First-principles data

low-density amorphous InGaZnO4 (5.24 g/cm³), Zn atom (bonded to 4 O at 1.90 to 2.10 Å), non-defective cell, melt-quench realization 6 by HSE06 on r2SCAN geometries (remark: such values missed their lab check; a learned potential made the glass) -> nuclear quadrupole coupling constant C_Q of ⁶⁷Zn 23.6 MHz
amorphous In-Ga-Zn oxide (In:Ga:Zn = 1:1:4), Zn atom (bonded to 5 O at 1.97 to 2.20 Å), defect-free, quenched sample 1 by r2SCAN with semicore states (remark: such values missed their lab check; a learned potential made the glass) -> nuclear quadrupole coupling constant C_Q of ⁶⁷Zn 5.6 MHz
a-InZnO (In:Zn = 1:3), Zn atom (bonded to 4 O; 3.18 Å from the defect) at interstitial H (charge -1; as H on metal; nearest metals Zn at 1.7 Å, Zn at 1.7 Å, Zn at 2.9 Å, In at 2.9 Å and Zn at 3.1 Å) by LAK on r2SCAN geometries (remark: such values missed their lab check; a learned potential made the glass; usually not the lowest form at this charge) -> nuclear quadrupole coupling constant C_Q of ⁶⁷Zn 36.6 MHz
a-InZnO (In:Zn = 1:1), Zn atom (bonded to 4 O; 2.80 Å from the defect) at interstitial H (charge -1; as a hydroxyl; nearest metals Zn at 2.5 Å, In at 2.6 Å, In at 2.7 Å, Zn at 2.8 Å and In at 2.8 Å) by HSE06 on r2SCAN geometries (remark: such values missed their lab check; a learned potential made the glass; it may ionize in a larger cell; metals trap two of the electrons, and in HSE06 such forms are almost never as stable as charge +1; includes a lasting rearrangement of the glass) -> nuclear quadrupole coupling constant C_Q of ⁶⁷Zn 31.2 MHz
amorphous In-Ga-Zn oxide (In:Ga:Zn = 4:2:3), Zn atom (bonded to 3 O; to 4 O without the defect; 1.92 Å from the defect) at an O vacancy (charge 0; the missing O was bonded to 1 In, 1 Ga and 2 Zn; nearest metals Ga at 1.7 Å, Zn at 1.9 Å, Zn at 2.0 Å, In at 2.9 Å and Ga at 3.2 Å) by LAK on r2SCAN geometries (remark: such values missed their lab check; a learned potential made the glass) -> nuclear quadrupole coupling constant C_Q of ⁶⁷Zn 27.7 MHz
a-In–Ga–Zn–O with cation ratio In:Ga:Zn = 2:1:2, Zn atom (bonded to 4 O at 1.89 to 2.01 Å), non-defective cell, melt-quench realization 1 by HSE06 on r2SCAN geometries (remark: such values missed their lab check; a learned potential made the glass) -> nuclear quadrupole coupling constant C_Q of ⁶⁷Zn 25.4 MHz
amorphous In-Ga-Zn oxide (In:Ga:Zn = 5:1:6), Zn atom (bonded to 4 O; 3.73 Å from the defect) at interstitial H (charge +1; as a hydroxyl; nearest metals Zn at 2.4 Å, Zn at 2.4 Å, In at 2.5 Å, Zn at 2.8 Å and In at 2.9 Å) by DFT-r2SCAN (remark: such values missed their lab check; a learned potential made the glass) -> nuclear quadrupole coupling constant C_Q of ⁶⁷Zn -12.7 MHz, asymmetry ηQ of the quadrupole coupling tensor 0.84
a-In–Ga–Zn–O with cation ratio In:Ga:Zn = 5:1:3, Zn atom (bonded to 4 O; 3.83 Å from the defect) at an O vacancy (charge +2; the missing O was bonded to 2 In and 2 Zn; nearest metals Zn at 2.3 Å, In at 2.6 Å, Zn at 2.8 Å, In at 2.8 Å and Ga at 3.1 Å) by DFT-r2SCAN (remark: such values missed their lab check; a learned potential made the glass; includes a lasting rearrangement of the glass) -> nuclear quadrupole coupling constant C_Q of ⁶⁷Zn -29.6 MHz, asymmetry ηQ of the quadrupole coupling tensor 0.23
a-In–Ga–Zn–O with cation ratio In:Ga:Zn = 2:3:1, Zn atom (bonded to 4 O; 3.48 Å from the defect) at an O vacancy (charge 0; the missing O was bonded to 1 In and 2 Ga; nearest metals In at 1.4 Å, Ga at 2.0 Å, Ga at 2.5 Å, Zn at 3.5 Å and Ga at 3.5 Å) by DFT-r2SCAN (remark: such values missed their lab check; a learned potential made the glass) -> nuclear quadrupole coupling constant C_Q of ⁶⁷Zn 27.9 MHz, asymmetry ηQ of the quadrupole coupling tensor 0.43
a-GaZnO (Ga:Zn = 2:1), Zn atom (bonded to 5 O at 1.92 to 2.49 Å), non-defective cell, melt-quench realization 2 by r2SCAN with semicore states (remark: such values missed their lab check; a learned potential made the glass) -> nuclear quadrupole coupling constant C_Q of ⁶⁷Zn 21.2 MHz
a-GaZnO (Ga:Zn = 1:5), Zn atom (bonded to 4 O; 3.97 Å from the defect) at an O vacancy holding two H (charge 0; as two H on metals; the missing O was bonded to 4 Zn; nearest metals Zn at 1.7 Å, Zn at 1.8 Å, Zn at 2.8 Å, Zn at 2.9 Å and Zn at 3.7 Å) by DFT-r2SCAN (remark: such values missed their lab check; a learned potential made the glass) -> nuclear quadrupole coupling constant C_Q of ⁶⁷Zn 8.4 MHz, asymmetry ηQ of the quadrupole coupling tensor 0.55
a-In–Ga–Zn–O with cation ratio In:Ga:Zn = 4:1:1, Zn atom (bonded to 5 O at 1.97 to 2.28 Å), non-defective cell, melt-quench realization 3 by HSE06 on r2SCAN geometries (remark: such values missed their lab check; a learned potential made the glass) -> nuclear quadrupole coupling constant C_Q of ⁶⁷Zn 32.1 MHz
a-InZnO (In:Zn = 1:5), Zn atom (bonded to 4 O; 3.92 Å from the defect) at an O vacancy (charge 0; the missing O was bonded to 4 Zn; nearest metals Zn at 1.4 Å, Zn at 1.7 Å, Zn at 2.1 Å, Zn at 2.5 Å and Zn at 3.6 Å) by DFT-r2SCAN (remark: such values missed their lab check; a learned potential made the glass) -> nuclear quadrupole coupling constant C_Q of ⁶⁷Zn -23.3 MHz, asymmetry ηQ of the quadrupole coupling tensor 0.54
amorphous In-Ga-Zn oxide (In:Ga:Zn = 1:3:2), Zn atom (bonded to 4 O; 2.47 Å from the defect) at interstitial H (charge -1; as a hydroxyl; nearest metals Zn at 2.4 Å, Zn at 2.5 Å, Zn at 2.8 Å, In at 2.9 Å and Ga at 2.9 Å) by HSE06 on r2SCAN geometries (remark: such values missed their lab check; a learned potential made the glass; metals trap two of the electrons, and in HSE06 such forms are almost never as stable as charge +1) -> nuclear quadrupole coupling constant C_Q of ⁶⁷Zn -18.2 MHz
a-In–Ga–Zn–O with cation ratio In:Ga:Zn = 1:1:2, Zn atom (bonded to 4 O at 1.92 to 2.07 Å), non-defective cell, melt-quench realization 5 by LAK on r2SCAN geometries (remark: such values missed their lab check; a learned potential made the glass) -> nuclear quadrupole coupling constant C_Q of ⁶⁷Zn -20.7 MHz
a-InZnO (In:Zn = 5:1), Zn atom (bonded to 5 O at 2.02 to 2.07 Å), non-defective cell, melt-quench realization 1 by DFT-r2SCAN (remark: such values missed their lab check; a learned potential made the glass) -> nuclear quadrupole coupling constant C_Q of ⁶⁷Zn 17.8 MHz, asymmetry ηQ of the quadrupole coupling tensor 0.20
a-In–Ga–Zn–O with cation ratio In:Ga:Zn = 2:1:1, Zn atom (bonded to 4 O and 1 H; to 4 O without the defect; 1.95 Å from the defect) at interstitial H (charge -1; as H on metal; nearest metals In at 1.8 Å, Zn at 2.0 Å, In at 2.8 Å, In at 2.9 Å and Ga at 2.9 Å) by DFT-r2SCAN (remark: such values missed their lab check; a learned potential made the glass; usually not the lowest form at this charge) -> nuclear quadrupole coupling constant C_Q of ⁶⁷Zn -32.8 MHz, asymmetry ηQ of the quadrupole coupling tensor 0.27
amorphous Ga-Zn oxide (Ga:Zn = 1:1), Zn atom (bonded to 4 O; 3.86 Å from the defect) at an O vacancy (charge +2; the missing O was bonded to 1 Ga and 2 Zn; nearest metals Ga at 1.8 Å, Zn at 2.1 Å, Zn at 2.2 Å, Ga at 3.2 Å and Zn at 3.5 Å) by LAK on r2SCAN geometries (remark: such values missed their lab check; a learned potential made the glass) -> nuclear quadrupole coupling constant C_Q of ⁶⁷Zn 28.8 MHz
a-In–Ga–Zn–O with cation ratio In:Ga:Zn = 3:1:2, Zn atom (bonded to 5 O; 2.27 Å from the defect) at interstitial H (charge -1; as a hydroxyl; nearest metals Zn at 2.3 Å, In at 2.4 Å, In at 2.7 Å, In at 2.8 Å and In at 3.0 Å) by HSE06 on r2SCAN geometries (remark: such values missed their lab check; a learned potential made the glass; metals trap two of the electrons, and in HSE06 such forms are almost never as stable as charge +1; includes a lasting rearrangement of the glass) -> nuclear quadrupole coupling constant C_Q of ⁶⁷Zn 15.9 MHz
a-InZnO (In:Zn = 1:2), Zn atom (bonded to 4 O; 3.46 Å from the defect) at interstitial H (charge +1; as a hydroxyl; nearest metals Zn at 2.3 Å, Zn at 2.4 Å, In at 2.4 Å, Zn at 2.4 Å and In at 2.8 Å) by LAK on r2SCAN geometries (remark: such values missed their lab check; a learned potential made the glass) -> nuclear quadrupole coupling constant C_Q of ⁶⁷Zn 34.0 MHz
a-In–Ga–Zn–O with cation ratio In:Ga:Zn = 1:3:6, Zn atom (bonded to 4 O; 3.49 Å from the defect) at an O vacancy holding two H (charge +2; as one H on metal and a hydroxyl; the missing O was bonded to 1 In, 1 Ga and 2 Zn; nearest metals Ga at 1.9 Å, Zn at 2.0 Å, Zn at 2.2 Å, In at 3.1 Å and Ga at 3.5 Å) by DFT-r2SCAN (remark: such values missed their lab check; a learned potential made the glass) -> nuclear quadrupole coupling constant C_Q of ⁶⁷Zn 18.1 MHz, asymmetry ηQ of the quadrupole coupling tensor 0.33
amorphous In-Ga-Zn oxide (In:Ga:Zn = 2:1:3), Zn atom (bonded to 4 O; 3.54 Å from the defect) at an O vacancy (charge +2; the missing O was bonded to 1 In, 1 Ga and 2 Zn; nearest metals Zn at 2.1 Å, Zn at 2.1 Å, In at 2.4 Å, Ga at 2.6 Å and In at 3.0 Å) by DFT-r2SCAN (remark: such values missed their lab check; a learned potential made the glass) -> nuclear quadrupole coupling constant C_Q of ⁶⁷Zn -6.3 MHz, asymmetry ηQ of the quadrupole coupling tensor 0.52